DFT (r2SCAN) run on a-In–Ga–Zn–O with cation ratio In:Ga:Zn = 1:4:1, O atom (bonded to 1 In, 2 Ga and 1 Zn; to 1 In and 2 Ga without the defect; 3.51 Å from the defect) at interstitial H (charge -1; as a hydroxyl; nearest metals Ga at 2.4 Å, Ga at 2.5 Å, In at 2.6 Å, Ga at 2.7 Å and In at 2.9 Å) (remark: such values missed their lab check; a learned potential made the glass; metals trap two of the electrons, and in HSE06 such forms are almost never as stable as charge +1; includes a lasting rearrangement of the glass) finished: ¹⁷O quadrupole coupling C_Q (eQV_zz/h) = 3.45 MHz, asymmetry ηQ of the quadrupole coupling tensor = 0.47
r²SCAN with semicore states run on InGaZnO₄ (amorphous, low density, 5.24 g/cm³), O atom (bonded to 2 Ga and 1 Zn at 1.84 to 1.97 Å), undefected host, quenched structure no. 2 (remark: such values missed their lab check; a learned potential made the glass) finished: ¹⁷O quadrupole coupling C_Q (eQV_zz/h) = 4.45 MHz